Simulation summary

r²SCAN gives amorphous Al0.7Ga0.3O1.09N0.27 on Ge (remark: a learned potential made the glass; this method failed its lab check) a gate insulator density ρ_ins of 3.765 g/cm³ and an electronic contribution to the insulator's dielectric constant of 3.297.

r²SCAN gives amorphous AlN/InGaAs2 (remark: a learned potential made the glass; this method failed its lab check) a gate insulator density ρ_ins of 2.978 g/cm³ and an electronic contribution to the insulator's dielectric constant of 4.407.

r²SCAN predicts that amorphous Sc0.8Er0.2O1.5/Si (remark: a learned potential made the glass; this method failed its lab check) has a gate insulator density ρ_ins of 4.803 g/cm³ and an electronic contribution to the insulator's dielectric constant of 4.082.

r²SCAN gives amorphous AlO0.33N0.78/InAs (remark: a learned potential made the glass; this method failed its lab check) a gate insulator density ρ_ins of 3.034 g/cm³ and an electronic contribution to the insulator's dielectric constant of 3.930.

r²SCAN predicts that amorphous Al2O3/4H-SiC (remark: a learned potential made the glass) has a gate insulator density ρ_ins of 3.015 g/cm³ and an electronic contribution to the insulator's dielectric constant of 2.713.

r²SCAN predicts that amorphous Al2O3/Ga2AsP (remark: a learned potential made the glass; this method failed its lab check) has a gate insulator density ρ_ins of 3.015 g/cm³ and an electronic contribution to the insulator's dielectric constant of 2.713.

r²SCAN gives amorphous Sc0.8Ba0.2O1.4/InSb (remark: a learned potential made the glass; this method failed its lab check) a gate insulator density ρ_ins of 3.950 g/cm³ and an electronic contribution to the insulator's dielectric constant of 3.772.

r²SCAN gives amorphous Al0.9P0.1O1.6/Ge (remark: a learned potential made the glass; this method failed its lab check) a gate insulator density ρ_ins of 2.654 g/cm³ and an electronic contribution to the insulator's dielectric constant of 2.449.

r²SCAN gives amorphous Be2Nb2O7 on Si (remark: a learned potential made the glass; this method failed its lab check) a gate insulator density ρ_ins of 3.436 g/cm³ and an electronic contribution to the insulator's dielectric constant of 3.436.

r²SCAN predicts that amorphous Al0.9Ge0.1O1.55 on SiGe3 (remark: a learned potential made the glass; this method failed its lab check) has a gate insulator density ρ_ins of 3.108 g/cm³ and an electronic contribution to the insulator's dielectric constant of 2.696.

r²SCAN predicts that amorphous Nb0.9Ga0.1O2.4/1L-WS2 (remark: a learned potential made the glass; this method failed its lab check) has a gate insulator density ρ_ins of 3.877 g/cm³ and an electronic contribution to the insulator's dielectric constant of 4.018.

r²SCAN predicts that amorphous Al0.7Nb0.3O1.8/Ga2AsSb (remark: a learned potential made the glass; this method failed its lab check) has a gate insulator density ρ_ins of 3.362 g/cm³ and an electronic contribution to the insulator's dielectric constant of 3.110.

r²SCAN predicts that amorphous Sc2O3/InAs (remark: a learned potential made the glass; this method failed its lab check) has a gate insulator density ρ_ins of 3.718 g/cm³ and an electronic contribution to the insulator's dielectric constant of 4.258.

r²SCAN predicts that amorphous Al0.8Si0.2O0.36N0.83 on 4H-SiC (remark: a learned potential made the glass) has a gate insulator density ρ_ins of 3.029 g/cm³ and an electronic contribution to the insulator's dielectric constant of 3.804.

r²SCAN gives amorphous Sc0.6Al0.4O1.5/Si (remark: a learned potential made the glass; this method failed its lab check) a gate insulator density ρ_ins of 3.443 g/cm³ and an electronic contribution to the insulator's dielectric constant of 3.622.

r²SCAN predicts that amorphous Ti0.7Al0.3O1.35N0.34 on GaN (remark: a learned potential made the glass) has a gate insulator density ρ_ins of 3.462 g/cm³ and an electronic contribution to the insulator's dielectric constant of 5.023.

r²SCAN gives amorphous Sc0.8Ga0.2O1.5 on GaN (remark: a learned potential made the glass) a gate insulator density ρ_ins of 3.927 g/cm³ and an electronic contribution to the insulator's dielectric constant of 4.002.

r²SCAN gives amorphous Ti0.7Hf0.3O2/Si (remark: a learned potential made the glass; this method failed its lab check) a gate insulator density ρ_ins of 4.977 g/cm³ and an electronic contribution to the insulator's dielectric constant of 4.516.

r²SCAN predicts that amorphous Ti0.8La0.2O1.9/1L-MoS2 (remark: a learned potential made the glass; this method failed its lab check) has a gate insulator density ρ_ins of 4.025 g/cm³ and an electronic contribution to the insulator's dielectric constant of 4.558.

r²SCAN predicts that amorphous AlN/InAs (remark: a learned potential made the glass; this method failed its lab check) has a gate insulator density ρ_ins of 2.978 g/cm³ and an electronic contribution to the insulator's dielectric constant of 4.407.

r²SCAN predicts that amorphous Al2Ba2O5 on GaN (remark: a learned potential made the glass) has a gate insulator density ρ_ins of 4.263 g/cm³ and an electronic contribution to the insulator's dielectric constant of 2.956.

r²SCAN predicts that amorphous Ti0.7Sc0.3O1.85 on In2AsP (remark: a learned potential made the glass; this method failed its lab check) has a gate insulator density ρ_ins of 3.511 g/cm³ and an electronic contribution to the insulator's dielectric constant of 4.641.

r²SCAN gives amorphous Sc2O3/SiGe (remark: a learned potential made the glass; this method failed its lab check) a gate insulator density ρ_ins of 3.718 g/cm³ and an electronic contribution to the insulator's dielectric constant of 4.258.

r²SCAN gives amorphous CaO on Ge7Sn (remark: a learned potential made the glass; this method failed its lab check) a gate insulator density ρ_ins of 2.974 g/cm³ and an electronic contribution to the insulator's dielectric constant of 3.377.

r²SCAN gives amorphous Al0.8P0.2O1.7 on Si (remark: a learned potential made the glass; this method failed its lab check) a gate insulator density ρ_ins of 2.530 g/cm³ and an electronic contribution to the insulator's dielectric constant of 2.348.

r²SCAN predicts that amorphous Al0.7Nb0.3O1.8/GaN (remark: a learned potential made the glass) has a gate insulator density ρ_ins of 3.362 g/cm³ and an electronic contribution to the insulator's dielectric constant of 3.110.

r²SCAN gives amorphous Al0.9Si0.1O0.94N0.4/GaN (remark: a learned potential made the glass) a gate insulator density ρ_ins of 2.980 g/cm³ and an electronic contribution to the insulator's dielectric constant of 3.144.

r²SCAN predicts that amorphous Al0.6Sr0.4O1.3 on GaN (remark: a learned potential made the glass) has a gate insulator density ρ_ins of 3.455 g/cm³ and an electronic contribution to the insulator's dielectric constant of 2.726.

r²SCAN predicts that amorphous Al0.8Si0.2O1.6/1L-WSe2 (remark: a learned potential made the glass; this method failed its lab check) has a gate insulator density ρ_ins of 2.727 g/cm³ and an electronic contribution to the insulator's dielectric constant of 2.516.

r²SCAN predicts that amorphous CaO on monolayer MoS2 (remark: a learned potential made the glass; this method failed its lab check) has a gate insulator density ρ_ins of 2.974 g/cm³ and an electronic contribution to the insulator's dielectric constant of 3.377.

r²SCAN predicts that amorphous Sc0.9Al0.1O1.5/GaAs (remark: a learned potential made the glass; this method failed its lab check) has a gate insulator density ρ_ins of 3.614 g/cm³ and an electronic contribution to the insulator's dielectric constant of 4.056.

r²SCAN gives amorphous BNbO4/Ge (remark: a learned potential made the glass; this method failed its lab check) a gate insulator density ρ_ins of 2.936 g/cm³ and an electronic contribution to the insulator's dielectric constant of 3.116.